| Compound | System | Theory | Remark | Result |
|---|---|---|---|---|
| cubic zinc-blende ZnO with 25% of the cations substituted by Li and 25% by B | zero pressure, one Zn24Li12B12O48 SQS | DFT (LDA) | not checked against measurements | lattice constant a 4.249 Å |
| 8-formula-unit perovskite SrZrO3 cell containing 2 N in place of O and 1 vacant O site | most favorable arrangement found, cell and ions relaxed, space group P1, referred to pseudo-cubic axes a ≤ b ≤ c | DFT-PBEsol | not checked against measurements | lattice constant a 4.085 Å; lattice constant b 4.100 Å; lattice constant c 4.114 Å; volume per formula unit 68.91 Å³; mean bond angle at the anions that join octahedra 156.0 degrees; largest deviation of a cell angle from 90° 0.4 degrees |
| layered hexagonal (held flat) AlN with Mg on 25% of the cation sites and Ta on 12.5% of the cation sites | clamped to the wurtzite phase's (0001) plane at -3% biaxial strain, one quasi-random Al30Mg12Ta6N48 cell | DFT-PBEsol | not checked against measurements | lattice constant a 3.130 Å; lattice constant c 4.637 Å |
| perovskite SrTiO3 with 6 Pb for Sr in 8 formula units | one quasi-random cell, stress-free, space group P4mm, pseudocubic axes a ≤ b ≤ c | DFT (LDA) | not checked against measurements | lattice constant a 3.863 Å; lattice constant b 3.863 Å; lattice constant c 3.983 Å; volume per formula unit 59.42 Å³; mean bond angle at the anions that join octahedra 170.1 degrees |